Q: What does PBE+rVV10L give for Si4C3Ge [P-43m] (remark: doubtful)?
A: The density of states within about 0.4 eV of the Fermi level is 0.118 states/eV per atom.

Q: What does DFT (LDA) give for Ag2Cu2Al [I4mm, No. 107]?
A: The density of states within about 0.4 eV of the Fermi level is 0.264 states/eV per atom.

Q: What does AM05 give for a neutral copper interstitial (Cu_i) in Pt2CuAl6 [P-3m1, No. 164] (36-atom simulation cell) (remark: doubtful)?
A: The density of states within about 0.4 eV of the Fermi level is 0.308 states/eV per atom.

Task: estimate the PW91 result for Sn substituting for Si (site 1 of 4) in TiTaSi4 [C2] (1 in 20).
Answer: density of states within about 0.4 eV of the Fermi level 0.411 states/eV per atom

Q: What does DFT (PBE) give for O substituting for B (site 6 of 8) in W3MoB8 [P3m1] (12.5% O)?
A: The density of states within about 0.4 eV of the Fermi level is 0.319 states/eV per atom.

Task: estimate the DFT (PBEsol) result for neutral niobium on the titanium site (Nb_Ti) in TiNbH4 [R-3m, No. 166] (24-atom simulation cell).
Answer: density of states within about 0.4 eV of the Fermi level 0.357 states/eV per atom

Task: estimate the DFT (LDA) result for an aluminum-for-silicon substitution (Al_Si) (3-fold site) in Si2CGe [R3m, No. 160] (substituted fraction x = 1/14) (remark: doubtful).
Answer: density of states within about 0.4 eV of the Fermi level 0.207 states/eV per atom

Q: What does DFT (PBEsol) give for a vanadium-for-niobium substitution in hexagonal niobium disilicide (16.7% V doping)?
A: The density of states within about 0.4 eV of the Fermi level is 0.344 states/eV per atom.

Q: What does vdW-DF-cx give for platinum (Pt) [Fm-3m, No. 225] (remark: doubtful)?
A: The density of states within about 0.4 eV of the Fermi level is 1.480 states/eV per atom.

Q: What does DFT (PBE) give for a neutral Te vacancy in PtSeTe [P3m1] (27-atom cell)?
A: The density of states within about 0.4 eV of the Fermi level is 0.369 states/eV per atom.

Task: estimate the DFT (r2SCAN) result for Hf6C5 [C2/m, No. 12].
Answer: density of states within about 0.4 eV of the Fermi level 0.211 states/eV per atom

Task: estimate the DFT (LDA) result for a neutral tin monovacancy (V_Sn) in Li2AgSn [Fm-3m, No. 225] (32-atom simulation cell).
Answer: density of states within about 0.4 eV of the Fermi level 0.339 states/eV per atom

Task: estimate the DFT (LDA) result for a carbon-for-nitrogen substitution (C_N) in rock-salt titanium mononitride (substituted fraction x = 1/16).
Answer: density of states within about 0.4 eV of the Fermi level 0.406 states/eV per atom

Task: estimate the DFT (r2SCAN) result for a neutral Pd vacancy in PdPb2 [I4/mcm] (24-atom cell).
Answer: density of states within about 0.4 eV of the Fermi level 0.452 states/eV per atom

Q: What does WC give for Cu3ZnPd2 [P-3m1]?
A: The density of states within about 0.4 eV of the Fermi level is 0.356 states/eV per atom.

Q: What does DFT (PBE) give for HfZrCN [P4/mmm, No. 123]?
A: The density of states within about 0.4 eV of the Fermi level is 0.219 states/eV per atom.

Task: estimate the DFT (PBE) result for a neutral silver monovacancy (V_Ag) in CuAl2-type AgIn2 (24-atom simulation cell).
Answer: density of states within about 0.4 eV of the Fermi level 0.439 states/eV per atom

Task: estimate the DFT (PBEsol) result for neutral carbon on the silicon site (C_Si) (next to 1 C) in Si3CSn2 [P3m1, No. 156] (24-atom simulation cell).
Answer: density of states within about 0.4 eV of the Fermi level 0.179 states/eV per atom

Q: What does DFT (PBE) give for TiRu3O8 [Immm, No. 71]?
A: The density of states within about 0.4 eV of the Fermi level is 0.636 states/eV per atom.

Q: What does DFT (PBE) give for NaCd3 [Fm-3m, No. 225]?
A: The density of states within about 0.4 eV of the Fermi level is 0.327 states/eV per atom, the shear modulus (Hill average) is 8.52 GPa, the Young's modulus (Hill average) is 23.40 GPa, the elastic constant C11 is 32.22 GPa, the elastic constant C12 is 29.77 GPa and the elastic constant C44 is 22.85 GPa.

Task: estimate the DFT (PBE) result for Ta2NbN3 [P-6m2].
Answer: density of states within about 0.4 eV of the Fermi level 0.081 states/eV per atom

Q: What does DFT (PBE) give for Ta2NbSi6 [C222, No. 21]?
A: The density of states within about 0.4 eV of the Fermi level is 0.308 states/eV per atom and the energy of mixing from TaSi2 and NbSi2 in the P6222 structure is -1.331 meV/atom.

Q: What does DFT (PBEsol) give for Zr3Ag3In2 [Pmm2]?
A: The density of states within about 0.4 eV of the Fermi level is 0.846 states/eV per atom.

Q: What does optB88-vdW give for TaMoSe4 [P-6m2, No. 187]?
A: The density of states within about 0.4 eV of the Fermi level is 0.369 states/eV per atom.